Calculated properties

MgIn$_{2}$P$_{2}$ (R$\bar{3}$m, rhombohedral) / PET-OMat-S (machine-learned potential) / elastic stiffness constant C$_{44}$ 18.44 GPa / isotropic Poisson ratio (VRH) 0.293 / v$_{L}$ (polycrystal) 4.459 km s⁻¹ / polycrystalline transverse sound velocity 2.414 km s⁻¹ / Debye temperature (elastic) 280.6 K